Computed values

Compound & Space group & System & observed & Functional & Remark & Surface energy [J/m²] \\
\hline
rock-salt potassium chloride & Fm-3m, cubic & (001) slab, 18.7 Å slab & surface energy 0.11 J/m² ((001) face, extrapolated to 0 K, cleavage or contact angle) & PBE & doubtful: it includes the strain energy of another functional's geometry & 0.10 \\
Mg5Zn2O7 & C2/m, monoclinic & (001) slab, 13.2 Å slab & - & MACE-MPA-0 (machine-learned potential) & - & 1.26 \\
B1 sodium fluoride & - & (110) slab, 11.3 Å slab & - & PET-OMat-S+D3(BJ) (machine-learned potential) & - & 0.89 \\
MnTe2 & Pa-3 & (001) surface, 12.8 Å film & - & LDA & doubtful: it includes the strain energy of another functional's geometry & 0.66 \\
ordered Mg0.5Zn0.5Se & R-3m, rhombohedral & (10-10) slab, 7.7 Å slab & - & r2SCAN & - & 0.66 \\
half-Heusler titanium nickel tin & - & (110) slab, 6.2 Å slab & - & MACE-MPA-0+D3(BJ) (machine-learned potential) & - & 2.09 \\
InAl2P3 & Imm2, orthorhombic & (010) slab, 5.9 Å slab & - & PBEsol & - & 1.02 \\
L21 NbRu2Al & - & (110) slab, 6.6 Å slab & - & SevenNet-l3i5 (machine-learned potential) & - & 2.28 \\
M-yttrium niobate & - & (010) slab, 11.1 Å slab & - & PET-OMAD-S+D3(BJ) (machine-learned potential) & - & 1.66 \\
AuCoAs2 & P-3m1, trigonal & (11-20) slab, 5.8 Å slab & - & SevenNet-l3i5 (machine-learned potential) & - & 0.83 \\
MnP-type nickel monosilicide & - & (100) slab, 10.3 Å slab & - & PET-OMat-S (machine-learned potential) & - & 1.97 \\
RhCuAl2 & P4/mmm, tetragonal & (110) slab, 8.4 Å slab & - & PBEsol & - & 1.57 \\